{"formula": "Sc4ZnMgO8", "sg": "#216", "xc": "SevenNet-l3i5 (machine-learned potential)", "GH [GPa]": 67.78, "Hill-averaged Young's modulus [GPa]": 175.3, "c11 [GPa]": 209.7, "c12 [GPa]": 106.6, "c44 [GPa]": 81.41, "maximum phonon frequency at Γ (simulation cell) [cm-1]": 588.2}
{"formula": "Fe", "sg": "#225", "xc": "PBEsol", "N(E) within ~0.2 eV of EF [states/eV per atom]": 1.606, "average vF [10⁵ m/s]": 3.771, "spin polarisation near the Fermi level [%]": -3.75}
{"formula": "Ag2Li", "sg": "#164", "xc": "PBE", "a-axis length [Å]": 2.936, "unit-cell parameter c [Å]": 6.801}
{"formula": "Si3GeSn2", "sg": "#156", "case": "(11-20) face, slab thickness 6.1 Å, H-passivated", "xc": "WC", "ionisation energy [eV]": 4.7}
{"formula": "AgCu3I4", "sg": "#215", "xc": "PBEsol", "remark": "doubtful", "mean electronic dielectric constant ε∞": 6.455, "zero-frequency electronic refractive index (directional average)": 2.541}
{"formula": "TaNb2P3", "sg": "P-6m2", "case": "neutral P vacancy (next to 6 Nb), 24-atom cell, from the pure elements", "xc": "PET-OMat-S (machine-learned potential)", "defect formation energy [eV]": 4.2}
{"formula": "Si2SnGe", "sg": "P31m", "xc": "LDA", "heat of formation [eV per atom]": 0.1}
{"formula": "Ti2ZrHf2S10", "sg": "#5", "case": "two-dimensional crystal, number of layers: 2", "xc": "PBE+D3(BJ)", "ionisation energy [eV]": 6.1}
{"formula": "InGa2AsP2", "sg": "Cc", "xc": "r2SCAN+rVV10", "theoretical band gap Eg [eV]": 1.4}
{"formula": "TiAgGe", "case": "thin (10-10)-oriented layer, ca. 12 Å thick, in the ordered crystal's own setting", "xc": "PBEsol", "net magnetic moment μ [μB per atom]": 0.1}
{"formula": "Fe3Ni2", "sg": "R-3m", "case": "(0001) surface, 4.0 Å film", "xc": "PBEsol", "work function Φ [eV]": 4.8}
{"formula": "Sr2SbCl", "sg": "#156", "xc": "PBEsol", "theoretical width of the largest electronic gap close to EF [eV]": 1.189, "theoretical E_LUMO − E_HOMO [eV]": 1.189}